DFT results

Task: estimate the r²SCAN+rVV10 result for H3ILi2O6 (P63).
Answer: magnetic moment 0.0 μB/atom

Task: estimate the DFT (r2SCAN) result for a neutral oxygen vacancy (VO) in AsBaLaMgO6 (P42/mmc) (μ_O at the O-rich limit).
Answer: formation energy 4.4 eV